Within HSE06, H interstitial in amorphous SnO2 (mean over sites, Fermi level at the conduction band minimum, against ½H2) (remark: a learned potential made the glass; not checked against measurements) is found to have an energy required to form the defect in charge state +1 of -1.50 eV and a formation energy E_form at net charge -1, using only hydride-type structures at net charge -1 of 1.60 eV. A Mo atom (bonded to 1 Ti at 2.59 Å, 10 Mo at 2.61 to 3.20 Å and 1 Si at 2.88 Å; bonded to the added Ti; in the electrode's outer plane) at Ti on Si's site (2.5 Å into the amorphous SiO2 from the electrode's outer plane) in a stack of Mo(110)/a-SiO2/Mo(110) MIM structure with 1.8 added oxygen atoms per nm² was studied in PBEsol ΔSCF on r2SCAN geometries (remark: atoms' shifts narrowly missed their lab check; one small model of the interface; the stack has a lower, rebuilt form; includes a wider rearrangement of the stack), where its ΔBE (Mo 3d, same atom, with defect minus without) equals -0.28 eV, its Mo 3d ΔBE, initial-state part (with defect minus without, same atom) equals -0.34 eV and its ΔE_B^final(Mo 3d), screening term only, vs. the same atom without the defect equals 0.06 eV. Within HSE06, an added F atom (bonded to 2 In at 2.13 to 2.32 Å and 1 Ga at 2.17 Å; 2.8 Å into the amorphous In3GaZn2O8 from the interface) at an O vacancy with added F (charge +1; 2.8 Å into the amorphous In3GaZn2O8 from the interface) in a stack of amorphous HfO2 on amorphous In3GaZn2O8 (remark: one small model of the interface) is found to have a ground-state IAO charge of F of -0.49 e. Technetium incorporated on the hafnium sublattice in baddeleyite-type hafnium(IV) oxide (charge +1, spin 1, about C1 symmetry, nucleus: O with 1 Tc at 2.13 Å, 3 Hf at 2.19 to 2.27 Å and 2 O at 2.42 to 2.44 Å, 2.13 Å from the atom with the most spin) was studied in r2SCAN on HSE06 geometries (remark: in a test radical the isotropic part was over 25% off the all-electron value), where its isotropic ¹⁷O hyperfine constant A_iso equals 0.46 MHz and its axial component of the ¹⁷O hyperfine tensor, (A∥ − A_iso)/2 equals 3.04 MHz. MoN(PF3)3* dissociation to Mo(PF3)3* and N* on β-Mo2N(001) (Mo/N termination) was studied in rev-vdW-DF2 (remark: this method puts whole depositions too far uphill; the program warned about an electronic state), where its ΔE of reaction with adsorbates at infinite separation equals -0.32 eV. Within r2SCAN molecular dynamics, the recoil ejection of OH from the surface of amorphous SiO2 with 2.1 OSiMe3 and 2.1 OH per nm² (kick along the outward normal to the group OH as a whole, which has 1 O-Si bond to the surface and whose O lies 4.09 Å below the highest atom, 1.45 nm² cell at 0 K, one trajectory after a recoil of 8.33 eV) (remark: may be off, as the trajectory didn't conserve energy well; a learned potential made the glass) is found to have a ΔE_pot(t = 5.64 fs) of 1.05 eV, a ΔE_pot(t = 11.57 fs) of 2.68 eV, a ΔE_pot(t = 19 fs) of 4.23 eV, a ΔE_pot(t = 27.68 fs) of 5.38 eV, a ΔE_pot(t = 42.63 fs) of 6.13 eV and a ΔE_pot(t = 68.13 fs) of 7.25 eV. Within r²SCAN, H-decorated In vacancy near the interface of amorphous HfO2 on amorphous In2O3 (in the amorphous In2O3, 0.8 Å away from interface 1) (remark: one site in one model; not checked against measurements) is found to have a binding energy (positive if bound) relative to interstitial H 4.9 Å into the amorphous In2O3, Fermi level at mid-gap of amorphous In2O3 of 0.26 eV and an E_b(H) referenced to H interstitial 4.9 Å inside a-In2O3, bound > 0, E_F = E_C of a-In2O3 of 0.39 eV. The band of the Si-Si stretch of SiH3 bonded to Si (mixed with the motion of the slab's own bonds; one mode per cell) at the reacting site after the step SiH3CH3(g) → SiH3* + CH3* (at two bonded surface atoms (bare Si and bare Si)) on otherwise hydrogen-covered silicon (110) face (cell covering 1.3 square nanometres) was studied in rev-vdW-DF2 (remark: the product may have lower forms), where its average length of the stretching bonds equals 2.368 Å. A Ga atom (bonded to 4 O at 1.81 to 1.95 Å) in amorphous In-Ga-Zn oxide (In:Ga:Zn = 1:2:1) (defect-free, quenched sample 5) was studied in LAK on r2SCAN geometries (remark: such values missed their lab check; a learned potential made the glass), where its nuclear quadrupole coupling constant C_Q of ⁷¹Ga equals 23.5 MHz. Within HSE06 on r2SCAN geometries, an O atom (bonded to 1 In and 2 Ga; 2.75 Å from the defect) at an O vacancy holding two H (charge +2; as one H on metal and a hydroxyl; the missing O was bonded to 3 Ga; nearest metals Ga at 1.8 Å, Ga at 2.3 Å, Ga at 2.7 Å, Ga at 3.0 Å and Ga at 3.0 Å) in amorphous ternary oxide containing indium and gallium in a mole ratio of 1 to 2 (remark: such values missed their lab check; a learned potential made the glass) is found to have a nuclear quadrupole coupling constant C_Q of ¹⁷O of 5.53 MHz. The band of the Mo-O stretch of O bonded to Mo and Pt (one mode per cell) at the reacting site after the step MoO2Cl2 → MoO2Cl* + Cl* on bare Pt(111) (1.1 nm² cell) was studied in GGA-PBEsol (remark: the product may have lower forms), where its average length of the stretching bonds equals 1.772 Å. Within rev-vdW-DF2//r2SCAN+rVV10, the etch step CF3I(g) → CF3 (on 1 In) + I (on 1 P) (CF3I breaking its C-I bond) on bare InP(110) surface (simulation cell with a 1.47 nm² cross-section parallel to the surface) (remark: not checked against measurements) is found to have a reactant adsorption energy before reaction (negative means binding) of -0.59 eV and an energy of the product relative to the separated reactants of -0.61 eV. An O atom (neighbours Ga at 1.84 Å (which has 4 O), Ga at 1.85 Å (4 O), Ga at 2.11 Å (6 O); 3.77 Å from the defect) at an O vacancy (charge +2; the missing O was bonded to 3 Ga; nearest metals Ga at 1.6 Å, Ga at 2.5 Å, Ga at 2.7 Å, Ga at 3.2 Å and Ga at 3.3 Å) in amorphous Ga2O3 (smeared by 1 eV, energy axis anchored to the peak position measured for ZnO) was studied in LAK with a full core hole on r2SCAN geometries (remark: such values missed their lab check; a learned potential made the glass), where its O K-edge absorption threshold (taken at a cross-section of 0.25 Mb) equals 532.14 eV, its normalized first moment of the O K-edge XAS spectrum over 528–548 eV equals 538.60 eV, its E_peak (O K-edge XAS, peak 1 of 4) equals 534.4 eV, its E_peak (O K-edge XAS, 2nd of 4 peaks) equals 536.6 eV, its O K-edge absorption peak energy (3rd of 4 peaks) equals 539.2 eV and its O K-edge XAS peak position (4th of 4 peaks) equals 543.2 eV. Cleavage on the (100) plane of PdSi [Pnma] (MnP-type structure, axes b < a < c, a corrugated cut whose sides interlock by 0.03 Å, with Pd outermost on both sides) was studied in RPBE on rescaled r2SCAN geometries (remark: not checked against measurements), where its work of cleavage into two relaxed (1×1) surfaces equals 2.52 J/m^2. An O atom (bonded to 3 In; 3.48 Å from the defect) at interstitial H (charge +1; as a hydroxyl; nearest metals In at 2.5 Å, In at 2.6 Å, In at 2.7 Å, In at 2.8 Å and Zn at 2.9 Å) in amorphous ternary oxide containing indium and zinc in a mole ratio of 5 to 1 was studied in r²SCAN (remark: such values missed their lab check; a learned potential made the glass), where its nuclear quadrupole coupling constant C_Q of ¹⁷O equals 5.26 MHz and its electric-field-gradient (EFG) asymmetry η equals 0.33. A Cl atom (bonded to H, and to Ti of the surface; donating an H bond to O) of intact adsorbed HCl on bare (101) surface of anatase TiO2 (0.86 nm⁻² coverage) was studied in r2SCAN+rVV10, where its internuclear distance of the chlorine-hydrogen bond equals 1.32 Å, its Cl–Ti bond length to the surface equals 2.85 Å, its H···O hydrogen-bond length (as donor) equals 1.81 Å and its z − z(top heavy atom of the adsorbate-free surface) equals 1.7 Å.